{"compound": "α-cristobalite SiO2(101) with 4.9 single silanols per nm²", "system": "band of the rock of CH3 bonded to C (the higher in wavenumber of 2 such; 2 modes per cell) at the reacting site after the step O-H* + Hf(MeCp)2Me(OMe) → O-Hf(MeCp)2Me* + MeOH, 1.6 nm² cell", "method": "rev-vdW-DF2", "remark": "such values missed their lab check in r2SCAN+rVV10; the product may have lower forms", "intensity-weighted band centre (harmonic) [cm-1]": 1016}
{"compound": "bare Al(111)", "system": "Ta atom (in Cl4Ta; bonded to 4 Cl, and to 4 Al of the surface) of the adsorbed product of the step TaCl5 → TaCl4* + Cl*, coverage 0.91 per nm²", "method": "PBEsol ΔSCF on r²SCAN+rVV10 geometries", "remark": "not checked against measurements; the product may have lower forms; less sure for a transition metal in a compound", "shift in Ta 4f7/2 core ionisation energy (binding energy plus adsorbate-free surface work function) relative to tantalum attached to 5 Cl in TaCl₅ gas [eV]": -5.54}
{"compound": "hydroxylated hexagonal La2O3(0001), with 10.0 OH per nm²", "system": "reaction O-H* + O-Ta(NtBu)(NEt2)2* → (O)2Ta(NtBu)(NEt2)* + HNEt2 (later ligand exchange; following O-H* + Ta(NtBu)(NEt2)3 → O-Ta(NtBu)(NEt2)2* + HNEt2; the grafted Ta is bonded to one O and one OH of the surface), 1.20 nm² cell", "method": "rev-vdW-DF2//r²SCAN+rVV10", "remark": "not checked against measurements", "E_rxn to the isolated products, best site sampled [eV]": 0.16}
{"compound": "a single Mg adatom at an A step (with a square microfacet) of Ni(111)", "method": "RPBE", "remark": "the same calculation in r2SCAN+rVV10 missed its lab check on metal adatoms", "adatom adsorption energy at the lower step edge, referenced to the isolated atom (negative if bound) [eV]": -2.413}
{"compound": "gaseous MnI(CO)2", "system": "name: dicarbonyliodomanganese", "method": "binary-encounter-Bethe (BEB) theory on G0W0 levels//ωB97X-D3(BJ)", "remark": "not checked against measurements", "Maxwellian electron-impact ionization rate coefficient at Te = 2 eV [m³/s]": 9.8e-16, "Maxwellian electron-impact ionization rate coefficient at Te = 3 eV [m³/s]": 5.8e-15, "Maxwellian electron-impact ionization rate coefficient at Te = 5 eV [m³/s]": 2.9e-14, "Maxwellian electron-impact ionization rate coefficient at Te = 10 eV [m³/s]": 1.2e-13}
{"compound": "ordered Hf₀.₅Zr₀.₅O₂", "space_group": "P1̄", "system": "Re substituting for Hf (Re(Hf)), alloy with an ordered atomic arrangement", "method": "DD-RSH-CAM", "remark": "spin-orbit coupling matters here, and is left out; less sure for a partly filled d or f shell", "transition level ε(2+/3+) measured from the VBM [eV]": 1.86, "transition level ε(2+/3+) measured down from the CBM [eV]": 4.67, "transition level ε(1+/2+) measured from the VBM [eV]": 2.33, "transition level ε(1+/2+) measured down from the CBM [eV]": 4.19, "transition level ε(0/1+) measured from the VBM [eV]": 3.35, "transition level ε(0/1+) measured down from the CBM [eV]": 3.18}
{"compound": "ZrC", "space_group": "Fm3̄m", "system": "Li at an interstitial site (Liᵢ)", "method": "DFT-r2SCAN", "net Bader charge of lithium [e]": 0.78, "Li site moment, m(Li) [μ_B]": 0, "defect relaxation volume [Å3]": 7.9, "minimum Li-C distance [Å]": 2.03, "minimum Li-Zr distance [Å]": 2.22}
{"compound": "alpha-Al₂O₃", "system": "Ir at an interstitial site (Irᵢ), charge -2, spin 1/2, about C1 symmetry, nucleus: Al with 5 O at 1.80 to 2.20 Å, 2.29 Å from the atom with the most spin", "method": "PBEsol on HSE06 geometries", "remark": "a lower, rearranged state exists; the isotropic part lacks core polarization", "a_iso(²⁷Al) [MHz]": 28.5, "axial part b of the aluminum-27 hyperfine interaction (A∥ = A_iso + 2b) [MHz]": 3.22}
{"compound": "NiSi2", "space_group": "Fm-3m", "system": "interstitial Li", "method": "DFT-r2SCAN", "remark": "not checked against measurements", "solution energy of Li relative to bulk Li [eV]": 0.74}
{"compound": "bare W(110)", "system": "surface W atom (bonded to 10 W, and to C of the adsorbate; 0.1 Å above the adsorbate-free surface's top heavy atom; one of 3 alike) beside the adsorbed product of the step Co(C5H5)(CO)* → Co(C5H5)* + CO* (earlier: CoCp(CO)2 dissociates at its bond to CO), coverage 0.88 per nm²", "method": "r²SCAN on r²SCAN+rVV10 geometries", "remark": "the product may have lower forms", "Bader charge on W in the ground state [e]": 0.31, "Bader charge of W with the core hole (hole charge included) [e]": -0.28, "full span of initial-state W 4f7/2 XPS shifts within the set of like atoms (highest − lowest) [eV]": 0.21}
{"compound": "Al3Sc", "space_group": "Pm-3m", "system": "randomly placed Ar atoms on Sc sites, 2.9 per 100 lattice sites, or 12% of the Sc sites", "method": "DFT-PBEsol", "ρ_calc [g/cc]": 3.02, "relative volume difference from the pristine crystal with the same number of sites (uncertain by 0.5 percentage points or more) [%]": 1.7}
{"compound": "amorphous indium gallium zinc oxide with an atomic ratio of In:Ga:Zn = 4:1:1", "system": "O atom (bonded to 3 In and 1 Zn at 2.08 to 2.30 Å), quenched structure 5, no defects", "method": "LAK on r²SCAN geometries", "remark": "such values missed their lab check; a learned potential made the glass", "¹⁷O quadrupole coupling constant (C_Q) [MHz]": 1.45}